DFT results

## zinc-blende SiGe (space group F-43m)
GGA-PBEsol results
volume per atom: 21 Å³ per atom

## HgCdSTe (space group P3m1), +2% biaxial strain in the (0001) plane
PET-OMat-S (machine-learned potential) results
volume per atom: 32 Å³ per atom

## Zn3Mg4O7 (space group R3m)
GGA-PBE results
volume per atom: 10 Å³ per atom

## W2NbHfSi4 (space group Pmm2)
GGA-PBE results
volume per atom: 16 Å³ per atom